We ran DFT-PBEsol on a Zr adatom on Rh(111) and found that its d_min(adatom–Rh) at the saddle point of the lowest-energy hopping path is 2.34 Å, its adatom height at the transition state of the easiest hop, relative to the clean surface's outermost atom is 1.87 Å, its atoms-in-molecules (AIM) charge at the saddle point of the minimum-barrier hop is 1.27 e and its magnitude of the adatom's Hirshfeld spin moment at the transition state of the lowest-barrier hop is 0.00 μ_B.
We ran DFT-PBEsol on one Co atom adsorbed on two Rh monolayers grown pseudomorphically on Ir(111) (remark: the added element's arrangement is assumed) and found that its d_min(adatom–Rh) at the saddle point of the lowest-energy hopping path is 2.26 Å, its adatom height at the transition state of the easiest hop, relative to the clean surface's outermost atom is 1.71 Å, its atoms-in-molecules (AIM) charge at the saddle point of the minimum-barrier hop is 0.31 e and its magnitude of the adatom's Hirshfeld spin moment at the transition state of the lowest-barrier hop is 2.21 μ_B.